Relaxed structures from a DFT study of interstitial O near the interface of HfSiO4 on Si(001)

They can include metastable forms and reference structures, such as a clean host or a free molecule. Learned potentials proposed many of the starting structures, and made any amorphous part.

A periodic cell (H4Hf19O89Si123), relaxed in HSE06:
235
Lattice="10.8885 0 0 0 10.8885 0 -1.2979 0.0441 32.6726" pbc="T T T"
O 9.416 1.43 0.144
O 1.336 4.044 0.077
O 3.905 7.12 0.204
Si 4.94 5.874 0.432
Si 0.34 5.297 0.458
Si 8.314 2.549 0.64
Si 3.18 8.523 0.565
Si 10.476 0.309 0.737
Si 2.421 2.979 0.72
Si 7.621 8.761 0.791
Si 5.999 10.508 0.822
O 1.657 8.121 0.942
Si 9.493 4.225 1.75
Si 6.629 6.903 1.812
Si 3.965 4.261 1.904
Si 1.215 1.449 1.993
Si 6.783 1.453 2.007
Si 1.133 6.911 1.963
Si 9.335 9.662 2.073
Si 4.23 9.728 2.159
Si 8.052 5.534 3.115
Si 5.315 2.836 3.225
Si 2.62 0.107 3.304
Si -0.126 2.884 3.277
Si 2.629 5.628 3.297
Si 10.675 8.224 3.345
Si 5.391 8.173 3.404
Si 8.052 0.129 3.467
Si 3.94 1.5 4.635
Si 1.229 4.236 4.627
Si 6.707 4.189 4.558
Si 9.304 6.861 4.64
Si 1.237 9.598 4.62
Si 9.437 1.529 4.697
Si 3.966 6.9 4.727
Si 6.684 9.598 4.741
Si -0.105 0.099 5.982
Si 5.263 0.094 5.999
Si 2.567 2.844 5.986
Si 8.018 2.847 5.995
Si -0.182 5.533 5.981
Si 5.343 5.506 5.988
Si 2.568 8.264 6.021
Si 8.02 8.224 6.06
Si 6.65 1.453 7.321
Si 3.95 4.169 7.334
Si 1.181 6.891 7.331
Si 9.408 9.617 7.332
Si 1.222 1.455 7.359
Si 9.366 4.181 7.373
Si 6.643 6.869 7.398
Si 3.911 9.629 7.38
Si 2.547 0.085 8.736
Si 7.996 0.063 8.657
Si -0.177 2.789 8.708
Si 5.287 2.795 8.68
Si 2.552 5.522 8.658
Si 7.999 5.51 8.747
Si -0.162 8.244 8.693
Si 5.257 8.236 8.724
Si 3.939 1.45 10.044
Si 9.314 1.416 10.037
Si 1.21 4.161 10.029
Si 6.649 9.599 10.047
Si 6.611 4.138 10.078
Si 3.866 6.868 10.058
Si 9.359 6.902 10.058
Si 1.174 9.58 10.068
Si -0.237 0.032 11.374
Si 5.276 0.071 11.386
Si 7.932 2.73 11.421
Si 2.585 2.813 11.381
Si -0.164 5.522 11.367
Si 5.22 5.502 11.406
Si 2.508 8.206 11.438
Si 7.974 8.222 11.423
Si 1.187 1.402 12.608
Si 9.329 4.146 12.645
Si 3.913 9.592 12.712
Si 6.562 1.386 12.843
Si 3.906 4.148 12.822
Si 1.146 6.834 12.816
Si 6.567 6.862 12.752
Si 9.309 9.585 12.796
Si -0.156 2.771 13.893
Si 2.5 0.056 13.987
Si 7.911 5.412 14.01
Si -0.258 8.186 14.148
Si 5.227 8.263 14.123
Si 5.204 2.756 14.23
Si 2.526 5.484 14.188
Si 7.908 10.879 14.189
Si 9.382 1.464 15.242
Si 1.108 4.039 15.395
Si 9.136 6.831 15.392
Si 1.21 9.571 15.379
Si 3.702 1.395 15.492
Si 6.66 4.084 15.538
Si 3.904 6.882 15.517
Si 6.567 9.519 15.653
Si -0.467 5.293 16.533
Si -0.091 0.196 16.56
Si 8.403 2.959 16.741
Si 5.672 5.882 16.662
Si 7.353 7.558 16.808
Si 2.773 8.512 16.809
Si 4.912 10.778 16.792
Si 2.034 2.444 16.883
O 9.401 4.191 17.201
O 0.921 1.266 17.35
O 3.888 9.614 17.481
O 0.358 6.182 17.604
H 10.003 10.327 17.555
O 8.219 1.995 18.009
O 5.314 0.824 18.078
H 5.309 5.542 18.061
O 2.11 8.181 18.271
O 2.353 2.966 18.375
O 7.619 7.543 18.417
Hf 0.554 7.153 19.255
O 3.067 0.6 19.571
Si 4.696 0.964 19.556
O 9.877 8.516 19.706
O -0.401 0.394 19.802
Hf 8.748 1.659 19.894
Hf 1.439 2.03 19.943
O 9.761 5.829 19.883
Hf 3.149 9.378 19.919
O -0.212 3.173 20.047
O 7.394 0.339 20.21
O 4.988 2.405 20.191
O 4.202 5.009 20.221
O 4.046 7.684 20.229
O 8.236 3.583 20.31
O 1.832 6.211 20.327
Hf 8.207 7.241 20.273
O 1.204 9.184 20.298
O 5.099 10.478 20.391
Si -0.299 9.793 20.475
Si 9.627 4.328 20.577
Si 3.382 6.297 20.798
Si 4.13 3.573 20.956
O 2.603 3.098 21.075
O 7.591 8.949 21.169
Si 6.541 10.274 21.338
O 7.018 6.151 21.54
O 1.24 0.9 21.892
O -0.719 9.842 22.029
O 9.171 1.58 22.075
O 3.052 9.729 22.056
O 9.835 4.63 22.153
O 9.243 7.291 22.236
O 4.812 3.826 22.431
O 3.452 6.428 22.38
O 5.694 9.121 22.408
O 6.765 0.486 22.561
Si 2.484 0.225 22.749
O 3.65 1.274 22.978
Si 7.839 1.59 23.072
Si 9.611 5.943 23.073
Hf 7.299 7.936 23.085
Hf 6.493 4.996 23.207
Hf 4.092 8.148 23.24
Hf -0.39 0.348 23.294
O 7.18 3.038 23.285
O 5.717 6.855 23.738
O 8.225 5.815 23.942
O 0.103 6.054 23.869
Hf 4.48 2.648 24.119
O 2.085 7.971 24.141
O 1.624 10.783 24.105
O 8.678 0.938 24.332
O 7.711 9.023 24.611
Si 1.241 6.718 24.781
O 4.482 9.128 24.892
O 5.628 1.339 24.973
O -0.553 10.027 24.95
O 5.499 4.367 25.097
O 2.323 5.602 25.218
O 2.922 3.053 25.266
Hf 1.291 9.29 25.7
Hf 8.54 10.268 25.814
O 0.52 7.493 26.001
Si 2.378 4.289 26.142
Si 5.635 1.083 26.546
Si 4.342 9.272 26.473
O 0.895 4.083 26.781
O 2.854 8.916 26.878
O 4.615 10.808 26.921
O 7.132 0.599 26.972
O 9.588 1.004 26.997
Hf 5.475 4.399 27.092
O 5.35 2.491 27.263
O 5.394 8.319 27.259
O 3.388 4.528 27.42
O 0.741 10.183 27.432
O 8.558 9.172 27.503
O 7.387 4.597 27.622
Si -0.058 0.55 27.875
O 1.03 1.769 28.186
Hf 0.413 3.875 28.607
Hf 8.151 1.015 28.701
O 4.81 6.204 28.686
O 9.353 3.057 28.791
Si 8.422 4.437 28.83
O 9.729 5.441 28.768
Si 5.368 7.736 28.768
Si 8.078 8.881 29.021
O 3.561 0.776 29.239
O 6.94 7.731 29.21
O -0.831 0.312 29.313
Si 2.196 1.565 29.392
O 1.342 5.479 29.489
O 7.536 10.279 29.61
O 2.184 3.158 29.724
O 5.054 3.81 29.65
Hf 3.452 4.987 29.679
O 6.959 2.078 29.757
O 4.416 8.605 29.752
O 9.407 8.433 29.893
Hf -0.199 6.785 30.027
O 1.045 8.282 30.018
O 7.589 4.527 30.22
O 1.477 0.478 30.378
Si 6.4 3.405 30.444
Hf 3.298 10.063 30.475
Hf 0.031 9.901 30.669
O 3.797 5.395 31.564
O -0.962 6.161 31.715
O 1.829 9.549 31.944
O 4.314 10.786 31.918
O 6.192 3.2 32.03
H 6.717 8.543 32.053
O -1.037 10.46 32.169
H 1.807 2.347 32.263

A periodic cell (H4Hf19O89Si123, charge -2), relaxed in HSE06:
235
Lattice="10.8885 0 0 0 10.8885 0 -1.2979 0.0441 32.6726" pbc="T T T"
O 9.315 1.379 0.134
O 1.197 3.945 0.093
O 3.654 6.822 0.191
Si 0.248 5.246 0.408
Si 4.829 5.72 0.45
Si 5.571 10.275 0.387
Si 8.166 2.466 0.584
Si 7.392 8.678 0.609
Si 2.251 2.863 0.738
Si 2.545 7.925 0.683
Si 10.392 0.319 0.791
Si 6.495 1.237 1.724
Si 9.343 4.177 1.71
Si 6.456 6.866 1.775
Si 3.818 9.54 1.829
Si 3.825 4.119 1.907
Si 9.139 9.574 1.915
Si 1.088 6.742 2.029
Si 1.029 1.456 2.119
Si 5.201 2.674 3.132
Si 7.897 5.487 3.067
Si 2.468 0.005 3.234
Si 5.111 8.156 3.246
Si 10.539 8.172 3.212
Si 7.819 0.037 3.288
Si 10.564 2.889 3.322
Si 2.48 5.432 3.36
Si 6.558 4.092 4.478
Si 3.815 1.385 4.573
Si 9.205 1.437 4.598
Si 9.187 6.813 4.56
Si 1.066 9.53 4.555
Si 6.472 9.532 4.614
Si 1.073 4.131 4.703
Si 3.808 6.832 4.667
Si 10.6 0.039 5.902
Si 5.205 5.436 5.918
Si 7.852 8.171 5.948
Si 5.134 0.024 5.964
Si 2.443 2.717 5.969
Si 7.862 2.779 5.95
Si 10.566 5.506 5.974
Si 2.411 8.2 5.968
Si 1.065 1.362 7.319
Si 6.506 1.399 7.297
Si 3.816 4.104 7.287
Si 9.226 4.122 7.33
Si 6.517 6.804 7.329
Si 1.045 6.854 7.322
Si 3.77 9.562 7.334
Si 9.239 9.558 7.266
Si 7.874 0.021 8.629
Si 2.434 5.474 8.627
Si 2.415 0.022 8.706
Si -0.294 2.744 8.67
Si 5.159 2.756 8.661
Si 7.876 5.465 8.71
Si -0.305 8.219 8.663
Si 5.139 8.181 8.674
Si 3.807 1.407 10.021
Si 9.205 1.377 10.012
Si 1.096 4.116 10.005
Si 3.76 6.823 10.029
Si 9.24 6.858 10.035
Si 6.528 9.553 10.016
Si 6.498 4.099 10.058
Si 1.05 9.54 10.055
Si -0.33 0.022 11.37
Si 5.171 0.043 11.365
Si 7.84 2.705 11.406
Si 2.48 2.79 11.377
Si -0.264 5.488 11.351
Si 5.126 5.479 11.394
Si 2.41 8.172 11.418
Si 7.871 8.196 11.408
Si 1.085 1.398 12.629
Si 9.238 4.119 12.651
Si 3.82 9.566 12.704
Si 6.471 1.363 12.828
Si 3.821 4.131 12.818
Si 1.06 6.8 12.802
Si 6.479 6.834 12.754
Si 9.215 9.569 12.78
Si -0.245 2.773 13.939
Si 2.431 0.056 13.985
Si 7.838 5.399 14.027
Si -0.337 8.171 14.124
Si 5.158 8.253 14.127
Si 5.149 2.761 14.23
Si 2.458 5.48 14.197
Si 7.83 10.872 14.189
Si 9.285 1.456 15.287
Si 1.133 9.556 15.35
Si 1.045 4.057 15.431
Si 9.072 6.831 15.396
Si 3.656 1.402 15.485
Si 3.844 6.887 15.537
Si 6.61 4.075 15.581
Si 6.514 9.501 15.666
Si -0.158 0.169 16.555
Si -0.508 5.347 16.582
Si 5.627 5.896 16.688
Si 8.371 2.967 16.835
Si 2.712 8.552 16.801
Si 4.886 10.804 16.791
Si 1.986 2.433 16.886
Si 7.333 7.559 16.881
O 9.356 4.233 17.218
O 0.889 1.239 17.256
O 3.836 9.656 17.441
H 9.985 10.32 17.604
O 0.261 6.275 17.654
O 5.341 0.819 18.082
O 8.266 2.063 18.146
H 5.244 5.531 18.072
O 2.023 8.277 18.246
O 2.311 2.933 18.375
O 7.68 7.554 18.474
Hf 0.566 7.24 19.324
O 3.149 0.645 19.603
Si 4.776 1.003 19.587
O -0.3 0.474 19.894
O 4.156 7.736 19.945
O 9.918 8.609 19.885
Hf 3.192 9.435 19.936
O 9.831 5.909 20.008
Hf 8.853 1.725 20.055
Hf 1.51 2.1 20.079
O 5.079 2.457 20.187
O -0.112 3.275 20.182
O 4.35 5.054 20.185
O 1.963 6.281 20.241
O 7.502 0.393 20.312
O 8.331 3.671 20.442
Hf 8.255 7.307 20.383
O 1.266 9.221 20.361
O 5.2 10.539 20.439
Si 3.537 6.393 20.64
Si 9.717 4.415 20.726
Si -0.215 9.89 20.666
Si 4.262 3.646 20.981
O 2.722 3.222 21.09
O 7.583 8.991 21.267
Si 6.605 10.356 21.437
O 7.069 6.224 21.643
O 1.429 1.002 21.919
O 3.197 9.754 22.007
O 9.272 1.716 22.185
O 3.651 6.621 22.208
O -0.549 10.037 22.201
O 9.961 4.752 22.292
O 9.287 7.368 22.354
O 4.926 3.895 22.459
O 6.851 0.557 22.643
O 5.715 9.22 22.583
Si 2.677 0.273 22.707
O 3.849 1.33 22.902
Si 7.965 1.61 23.19
Si 9.66 6.044 23.226
Hf 7.333 7.993 23.193
Hf 6.556 5.019 23.342
Hf 4.132 8.165 23.338
O 7.244 3.045 23.439
Hf -0.132 0.588 23.612
O 5.724 6.927 23.871
O 8.251 5.882 24.047
O 2.096 7.955 23.974
O 1.917 10.749 24.061
Hf 4.609 2.654 24.173
O 0.047 6.185 24.171
O 8.787 0.87 24.4
O 7.787 9.055 24.689
Si 1.369 6.793 24.851
O 5.629 1.255 25.023
O -0.245 9.973 25.035
O 5.608 4.394 25.149
O 2.499 5.647 25.098
O 0.398 1.823 25.229
O 3.999 9.125 25.197
O 3.076 3.125 25.317
Hf 1.771 9.399 25.702
Hf 8.825 10.181 25.896
Si 2.526 4.405 26.135
O 1.02 7.615 26.19
Si 5.943 1.052 26.574
Si 0.443 1.218 26.709
Si 4.514 9.242 26.733
O 1.047 4.426 26.817
O 7.469 0.634 26.858
O 1.451 10.893 26.925
O 5.088 10.689 27.085
O -1.039 0.78 27.157
Hf 5.639 4.405 27.192
O 5.575 8.105 27.166
O 5.685 2.485 27.264
O 3.547 4.619 27.413
O 8.84 8.873 27.388
O 3.113 9.114 27.524
O 7.505 4.895 27.678
O 1.005 2.126 28.042
Hf 0.497 4.162 28.632
Hf 8.46 1.118 28.724
O 9.464 3.339 28.651
O 3.45 0.906 28.831
O 5.009 6.161 28.77
Si 5.64 7.659 28.75
Si 8.556 4.708 28.885
Si 8.314 8.838 28.9
O -1.011 5.709 28.99
Si 2.132 1.684 29.23
O 7.213 7.655 29.173
O 7.685 10.249 29.29
O 5.18 3.788 29.551
O 1.541 5.734 29.604
O 4.727 8.63 29.637
Hf 3.167 9.889 29.59
O 2.216 3.273 29.711
Hf 3.567 4.986 29.691
O 7.133 2.096 29.762
O 1.435 8.833 29.787
O -0.973 0.696 29.886
O 9.654 8.575 29.864
O 7.667 4.586 30.247
O 1.558 0.593 30.296
Hf 0.112 7.086 30.306
Si 6.521 3.41 30.385
Hf 0.029 10.187 30.695
O 3.741 10.355 31.544
O 3.873 5.281 31.608
O -0.97 6.09 31.68
H 6.575 8.312 31.936
O 6.175 3.204 31.955
O 0.473 8.33 31.978
H 1.605 2.163 32.308
O -0.792 10.573 32.431

A periodic cell (H4Hf19O89Si123, charge +1, net moment 1 μB), relaxed in HSE06:
235
Lattice="10.8885 0 0 0 10.8885 0 -1.2979 0.0441 32.6726" pbc="T T T"
O 9.406 1.433 0.149
O 1.329 4.037 0.068
O 3.878 7.114 0.206
Si 0.347 5.302 0.438
Si 4.929 5.877 0.422
Si 8.306 2.556 0.637
Si 3.163 8.522 0.575
Si 10.464 0.31 0.736
Si 2.416 2.974 0.708
Si 7.615 8.757 0.777
Si 5.988 10.498 0.797
O 1.645 8.131 0.974
Si 9.493 4.232 1.736
Si 6.619 6.905 1.802
Si 3.957 4.259 1.892
Si 1.209 1.447 1.986
Si 6.769 1.446 1.986
Si 1.122 6.903 1.966
Si 9.323 9.657 2.067
Si 4.231 9.726 2.157
Si 8.044 5.533 3.102
Si 5.306 2.83 3.21
Si 2.614 0.102 3.294
Si 10.756 2.886 3.266
Si 2.623 5.619 3.292
Si 10.66 8.219 3.341
Si 5.387 8.169 3.4
Si 8.037 0.126 3.454
Si 6.699 4.184 4.541
Si 3.932 1.497 4.623
Si 1.222 4.232 4.62
Si 9.29 6.857 4.633
Si 1.228 9.594 4.606
Si 9.426 1.527 4.679
Si 3.958 6.896 4.716
Si 6.677 9.596 4.733
Si -0.115 0.096 5.968
Si 5.255 0.092 5.99
Si 2.561 2.839 5.979
Si 8.009 2.844 5.983
Si -0.191 5.53 5.974
Si 5.337 5.5 5.977
Si 2.559 8.26 6.011
Si 8.011 8.221 6.054
Si 1.211 1.451 7.343
Si 6.641 1.452 7.308
Si 3.943 4.167 7.321
Si 1.172 6.89 7.319
Si 9.399 9.615 7.32
Si 9.356 4.178 7.359
Si 6.633 6.866 7.384
Si 3.901 9.626 7.365
Si 7.988 0.06 8.649
Si 2.537 0.082 8.727
Si -0.185 2.785 8.699
Si 5.278 2.792 8.675
Si 2.546 5.52 8.651
Si 7.99 5.507 8.739
Si -0.17 8.242 8.687
Si 5.247 8.234 8.716
Si 3.927 1.446 10.031
Si 9.306 1.414 10.024
Si 1.201 4.159 10.014
Si 3.859 6.869 10.046
Si 9.348 6.899 10.045
Si 6.637 9.598 10.033
Si 6.603 4.136 10.066
Si 1.168 9.577 10.056
Si -0.245 0.029 11.371
Si 5.263 0.068 11.384
Si 7.926 2.727 11.416
Si 2.575 2.812 11.38
Si -0.17 5.518 11.361
Si 5.214 5.5 11.404
Si 2.501 8.206 11.437
Si 7.963 8.22 11.418
Si 1.178 1.399 12.599
Si 9.32 4.147 12.633
Si 6.555 6.866 12.744
Si 3.904 9.591 12.707
Si 6.552 1.386 12.829
Si 3.898 4.148 12.812
Si 1.14 6.83 12.803
Si 9.298 9.581 12.782
Si -0.169 2.77 13.904
Si 2.49 0.058 13.998
Si 7.906 5.409 14.015
Si -0.265 8.181 14.14
Si 5.215 8.259 14.133
Si 5.199 2.757 14.228
Si 2.522 5.487 14.188
Si 7.895 10.874 14.18
Si 9.365 1.452 15.232
Si 1.111 4.037 15.385
Si 9.129 6.835 15.381
Si 1.196 9.56 15.367
Si 3.699 1.405 15.484
Si 6.654 4.084 15.536
Si 3.892 6.88 15.524
Si 6.564 9.518 15.645
Si -0.466 5.296 16.543
Si -0.111 0.179 16.551
Si 5.661 5.875 16.671
Si 8.401 2.948 16.752
Si 7.348 7.552 16.82
Si 2.757 8.518 16.819
Si 4.907 10.784 16.794
Si 2.02 2.436 16.897
O 9.404 4.184 17.183
O 0.912 1.252 17.301
O 3.881 9.619 17.444
O 0.353 6.193 17.598
H 9.992 10.32 17.558
O 8.227 1.988 18.015
O 5.309 0.819 18.081
H 5.298 5.528 18.067
O 2.088 8.205 18.272
O 2.329 2.949 18.385
O 7.62 7.542 18.419
Hf 0.552 7.158 19.269
O 3.066 0.599 19.575
Si 4.695 0.964 19.564
O 9.874 8.521 19.71
O -0.392 0.392 19.811
Hf 8.754 1.654 19.916
O 9.766 5.829 19.884
Hf 1.445 2.036 19.999
Hf 3.144 9.387 19.976
O -0.203 3.177 20.064
O 7.392 0.341 20.217
O 4.988 2.408 20.189
O 4.216 5.011 20.218
O 4.053 7.687 20.189
O 8.243 3.582 20.309
O 1.846 6.211 20.313
Hf 8.206 7.239 20.29
O 1.198 9.167 20.329
O 5.097 10.483 20.404
Si -0.303 9.79 20.492
Si 9.631 4.331 20.588
Si 3.398 6.306 20.784
Si 4.149 3.583 20.966
O 2.618 3.114 21.097
O 7.591 8.95 21.175
Si 6.542 10.276 21.352
O 7.022 6.153 21.547
O 1.253 0.9 21.907
O -0.723 9.847 22.043
O 9.177 1.579 22.08
O 3.056 9.729 22.077
O 9.838 4.636 22.162
O 9.25 7.294 22.233
O 4.83 3.832 22.437
O 3.467 6.449 22.363
O 5.694 9.121 22.416
O 6.771 0.488 22.571
Si 2.494 0.229 22.775
O 3.663 1.275 22.984
Si 7.847 1.59 23.084
Si 9.62 5.952 23.08
Hf 7.306 7.938 23.097
Hf 6.506 4.994 23.23
Hf -0.386 0.344 23.318
O 7.199 3.042 23.293
Hf 4.107 8.144 23.273
O 5.725 6.858 23.755
O 8.234 5.832 23.95
O 0.112 6.069 23.873
Hf 4.49 2.652 24.13
O 1.63 10.789 24.125
O 2.1 7.971 24.159
O 8.689 0.937 24.34
O 7.715 9.033 24.612
Si 1.254 6.718 24.793
O 4.492 9.14 24.912
O 5.643 1.348 24.979
O -0.545 10.019 24.962
O 5.511 4.372 25.1
O 2.334 5.594 25.214
O 2.931 3.048 25.272
Hf 1.301 9.287 25.724
Hf 8.546 10.264 25.83
O 0.539 7.486 26.02
Si 2.388 4.286 26.146
Si 4.353 9.288 26.493
Si 5.647 1.092 26.554
O 0.904 4.085 26.784
O 2.866 8.924 26.901
O 4.618 10.827 26.929
O 7.139 0.594 26.979
O 9.592 1.005 26.999
Hf 5.493 4.412 27.103
O 5.376 2.503 27.27
O 5.412 8.34 27.273
O 3.398 4.526 27.422
O 0.742 10.186 27.446
O 8.567 9.156 27.504
O 7.404 4.614 27.628
Si -0.055 0.557 27.881
O 1.034 1.773 28.193
Hf 0.425 3.877 28.611
Hf 8.155 1.022 28.708
O 4.835 6.195 28.665
O 9.364 3.068 28.791
Si 8.44 4.451 28.836
O -1.139 5.452 28.779
Si 5.383 7.732 28.772
Si 8.09 8.878 29.024
O 3.544 0.74 29.237
O 6.953 7.729 29.224
O -0.831 0.326 29.319
Si 2.198 1.56 29.402
O 1.366 5.487 29.482
O 5.071 3.816 29.646
O 7.551 10.279 29.609
O 2.202 3.157 29.726
Hf 3.467 4.987 29.669
O 6.972 2.08 29.777
O 4.412 8.574 29.76
O 9.429 8.437 29.891
Hf -0.158 6.804 30.012
O 1.082 8.319 30
O 7.605 4.534 30.226
O 1.465 0.49 30.397
Si 6.413 3.415 30.447
Hf 3.257 10.018 30.456
Hf 0.022 9.914 30.674
O 3.801 5.405 31.557
O -0.921 6.179 31.703
O 4.282 10.747 31.899
O 6.189 3.217 32.033
H 6.72 8.53 32.044
O 1.796 9.554 31.963
O -1.057 10.457 32.171
H 1.805 2.34 32.256

A periodic cell (H4Hf19O89Si123, charge -1, net moment 1 μB), relaxed in HSE06:
235
Lattice="10.8885 0 0 0 10.8885 0 -1.2979 0.0441 32.6726" pbc="T T T"
O 9.314 1.38 0.13
O 1.195 3.945 0.089
O 3.658 6.824 0.199
Si 0.248 5.249 0.398
Si 4.831 5.72 0.444
Si 5.571 10.275 0.382
Si 8.164 2.468 0.576
Si 7.392 8.678 0.597
Si 2.249 2.863 0.728
Si 2.545 7.927 0.678
Si 10.391 0.321 0.784
Si 6.495 1.237 1.716
Si 9.344 4.178 1.7
Si 6.458 6.867 1.767
Si 3.818 9.541 1.825
Si 3.824 4.119 1.898
Si 9.136 9.575 1.906
Si 1.087 6.743 2.021
Si 1.028 1.458 2.112
Si 5.2 2.672 3.123
Si 7.896 5.487 3.058
Si 2.466 0.006 3.226
Si 5.111 8.156 3.238
Si 10.537 8.172 3.202
Si 7.817 0.037 3.28
Si 10.561 2.892 3.315
Si 2.479 5.431 3.352
Si 6.557 4.091 4.465
Si 9.187 6.813 4.548
Si 1.064 9.529 4.543
Si 3.814 1.385 4.562
Si 9.203 1.437 4.586
Si 6.471 9.531 4.603
Si 1.073 4.131 4.692
Si 3.808 6.831 4.655
Si 10.597 0.038 5.894
Si 7.859 2.779 5.941
Si 5.205 5.434 5.909
Si 7.851 8.17 5.939
Si 5.132 0.023 5.956
Si 2.443 2.716 5.962
Si 10.564 5.507 5.966
Si 2.409 8.199 5.958
Si 1.063 1.361 7.305
Si 6.504 1.398 7.285
Si 3.816 4.102 7.275
Si 9.224 4.12 7.317
Si 6.516 6.802 7.316
Si 1.044 6.853 7.309
Si 3.768 9.561 7.32
Si 9.237 9.556 7.254
Si 7.871 0.019 8.622
Si 2.434 5.473 8.62
Si 2.413 0.021 8.697
Si -0.296 2.741 8.662
Si 5.156 2.754 8.655
Si 7.874 5.464 8.703
Si -0.307 8.217 8.656
Si 5.138 8.18 8.666
Si 3.804 1.403 10.009
Si 9.204 1.374 9.999
Si 1.095 4.114 9.99
Si 6.497 4.097 10.046
Si 3.761 6.823 10.018
Si 9.238 6.856 10.022
Si 1.051 9.537 10.042
Si 6.524 9.551 10.004
Si -0.264 5.485 11.345
Si -0.333 0.017 11.365
Si 5.166 0.04 11.363
Si 7.84 2.702 11.4
Si 2.476 2.788 11.374
Si 5.126 5.477 11.39
Si 2.411 8.172 11.414
Si 7.867 8.192 11.402
Si 1.083 1.393 12.617
Si 9.236 4.118 12.638
Si 6.475 6.836 12.745
Si 3.819 9.562 12.699
Si 6.469 1.361 12.816
Si 3.82 4.129 12.806
Si 1.061 6.796 12.789
Si 9.211 9.563 12.766
Si -0.251 2.769 13.945
Si 2.426 0.055 13.993
Si 7.84 5.395 14.031
Si -0.337 8.166 14.117
Si 5.154 8.247 14.134
Si 5.149 2.761 14.226
Si 2.46 5.481 14.194
Si 7.824 10.866 14.181
Si 9.277 1.443 15.277
Si 1.126 9.547 15.34
Si 1.05 4.053 15.416
Si 9.07 6.833 15.386
Si 3.658 1.409 15.473
Si 3.84 6.881 15.539
Si 6.608 4.072 15.576
Si 6.517 9.497 15.656
Si -0.171 0.154 16.552
Si -0.504 5.346 16.592
Si 5.621 5.886 16.696
Si 8.373 2.953 16.843
Si 2.703 8.551 16.807
Si 4.885 10.806 16.794
Si 1.979 2.427 16.897
Si 7.334 7.55 16.893
O 0.885 1.23 17.217
O 9.36 4.222 17.198
O 3.833 9.657 17.404
O 0.261 6.276 17.65
H 9.979 10.315 17.61
O 5.34 0.811 18.084
O 8.274 2.048 18.145
H 5.237 5.514 18.077
O 2.006 8.284 18.24
O 2.296 2.922 18.379
O 7.686 7.552 18.474
Hf 0.568 7.242 19.336
O 3.149 0.641 19.603
Si 4.777 1.001 19.595
O -0.292 0.47 19.899
O 4.155 7.739 19.922
O 9.921 8.611 19.886
O 9.837 5.907 20.006
Hf 3.198 9.441 19.994
Hf 8.856 1.717 20.075
Hf 1.513 2.101 20.116
O 5.079 2.459 20.184
O -0.105 3.275 20.192
O 4.36 5.056 20.184
O 1.971 6.279 20.232
O 7.497 0.392 20.316
O 8.337 3.669 20.429
Hf 8.258 7.304 20.401
O 1.267 9.208 20.379
O 5.198 10.539 20.45
Si 3.546 6.397 20.633
Si 9.719 4.414 20.729
Si -0.213 9.886 20.677
Si 4.274 3.652 20.988
O 2.732 3.232 21.098
O 7.587 8.992 21.274
Si 6.607 10.354 21.45
O 7.074 6.222 21.645
O 1.436 1.002 21.933
O 3.199 9.759 22.033
O 9.267 1.715 22.185
O 3.658 6.64 22.197
O -0.549 10.04 22.209
O 9.955 4.751 22.295
O 9.295 7.368 22.351
O 4.936 3.898 22.464
O 5.716 9.217 22.589
Si 2.682 0.282 22.734
O 6.852 0.558 22.65
O 3.854 1.338 22.908
Si 7.966 1.609 23.2
Si 9.666 6.046 23.23
Hf 7.34 7.992 23.205
O 7.256 3.049 23.446
Hf 6.564 5.015 23.358
Hf 4.143 8.158 23.362
Hf -0.132 0.582 23.636
O 5.73 6.925 23.882
O 2.106 7.956 23.985
O 8.256 5.896 24.051
O 1.92 10.755 24.082
Hf 4.609 2.661 24.189
O 0.055 6.188 24.169
O 8.789 0.871 24.408
O 7.786 9.064 24.692
Si 1.374 6.792 24.858
O 5.631 1.26 25.028
O -0.246 9.97 25.047
O 2.503 5.646 25.101
O 0.395 1.82 25.242
O 5.609 4.396 25.151
O 4.005 9.134 25.206
O 3.073 3.122 25.326
Hf 1.776 9.396 25.72
Hf 8.823 10.181 25.912
Si 2.522 4.405 26.141
O 1.022 7.612 26.198
Si 5.945 1.059 26.581
Si 0.442 1.215 26.723
Si 4.52 9.25 26.742
O 1.043 4.428 26.818
O 7.47 0.639 26.864
O 1.449 10.889 26.941
O 5.087 10.699 27.095
O -1.039 0.774 27.171
Hf 5.638 4.412 27.203
O 5.582 8.115 27.175
O 5.687 2.493 27.266
O 3.543 4.62 27.419
O 8.831 8.865 27.393
O 3.117 9.115 27.527
O 7.503 4.904 27.682
O 1.003 2.129 28.049
Hf 0.494 4.165 28.634
Hf 8.457 1.124 28.734
O 9.46 3.344 28.654
O 3.45 0.91 28.837
O 5.005 6.166 28.768
Si 5.638 7.663 28.758
Si 8.555 4.714 28.889
Si 8.307 8.84 28.908
O -1.012 5.715 28.991
Si 2.131 1.689 29.236
O 7.208 7.658 29.189
O 7.684 10.253 29.294
O 5.18 3.797 29.547
O 1.541 5.739 29.602
O 4.721 8.632 29.644
Hf 3.162 9.893 29.587
O 2.213 3.277 29.717
Hf 3.562 4.991 29.686
O 7.127 2.099 29.769
O 1.428 8.837 29.782
O -0.979 0.71 29.905
O 9.651 8.582 29.868
O 1.556 0.595 30.299
O 7.666 4.591 30.252
Hf 0.113 7.093 30.296
Si 6.517 3.417 30.385
Hf 0.025 10.191 30.693
O 3.735 10.359 31.545
O 3.874 5.283 31.607
O -0.97 6.097 31.677
H 6.578 8.31 31.927
O 6.168 3.211 31.955
O 0.478 8.331 31.975
H 1.604 2.161 32.301
O -0.785 10.568 32.44
